According to r2SCAN, Fe1 Ir1 Ru1 Ti1 (F-43m, cubic) has a formation energy of -0.55 eV per atom.